Calculated properties

1. K2AgPaSe4 (P2/m): r²SCAN+rVV10 atomic volume 27.9 Å^3/atom
2. intermetallic TaNb4Ga3 (I4/mcm): r2SCAN E_form -0.40 eV atom⁻¹
3. AgHg2PO4 (Pbam): r2SCAN C11 73.7 GPa, C12 47.1 GPa, C13 54.3 GPa, C22 82.4 GPa, C23 68.6 GPa, C33 212 GPa
4. intermetallic Ti3VW (P-1): r2SCAN orbital-resolved DOS at EF for Ti 3d (eV⁻¹ per Ti atom) 0.95, orbital-resolved DOS at EF for V 3d (eV⁻¹ per V atom) 0.85, orbital-resolved DOS at EF for W 5d (eV⁻¹ per W atom) 0.46
5. Y(HSO4)3·H2O (P-1): r2SCAN density-of-states mass of conduction electrons 5.7 m_e, effective density of states in the conduction band at 300 K 3.5e+20 cm⁻³, ΔE to next CB 0.01 eV, valence-band hole effective mass 21 m_e, valence band DOS mass 16 m_e, effective density of states in the valence band at 300 K 1.6e+21 cm⁻³
6. lanthanum gallium germanide LaGa2Ge2 (P-3m1): r2SCAN C11 99.4 GPa, C12 55.0 GPa, C13 45.7 GPa, C33 118 GPa, C44 48.3 GPa, C14 14.0 GPa
7. intermetallic Sr3In2Sn4 (C2/m): r2SCAN average Sr Bader charge 1.38 e, average In Bader charge -0.14 e, average Sn Bader charge -0.96 e
8. Ba2Cu2RhO6 (C2/m): r²SCAN+U calculated Eg 0.11 eV